Computed values

According to PET-OMat-S (machine-learned potential), ordered CdBeSe0.5Te1.5 in P3m1, trigonal has a heat of formation of -0.34 eV atom⁻¹.